{"compound": "strontium-doped Hf0.5Zr0.5O2, monoclinic P21/c polymorph, 6.25% cation-site substitution, 3.12% of O sites vacant as compensation", "system": "relaxed lattice parameters and positions (zero stress), one Hf15Zr15Sr2O62 SQS, no configurational averaging", "method": "r²SCAN", "remark": "not checked against measurements", "calculated band gap (counting any defect levels) [eV]": 4.27}